Simulation summary

| compound | symmetry | case | theory | remark | result |
|---|---|---|---|---|---|
| rhombohedral Pd₅Ge | R32 | - | PBEsol | - | formation energy -0.26 eV per atom |
| monoclinic GaCaH₅ | P2₁ | +2% biaxial strain parallel to (001) | HSE06 | without LO-TO splitting | highest zone-center phonon frequency 1944 cm⁻¹ |